{"compound": "hexagonal Hg2STe", "space_group": "P63mc", "system": "neutral S(i), 32-atom cell, chemical potentials of the pure elements", "method": "PET-OMat-S (machine-learned potential)", "formation energy [eV]": 1.67}